formula, system, functional, remark, "E_rem, lowest value among the sites found, any ligands sourced from the surface [eV]"
"hydroxylated monoclinic HfO2(-111) at 2.3 terminal and 2.3 bridging OH per 100 Å², after adsorbing 3.1 HF per 100 Å²", "removal of one surface atom as H2O(g), 1.31 nm² cell", rev-vdW-DF2//r2SCAN+rVV10, not checked against measurements; an upper bound, 1.01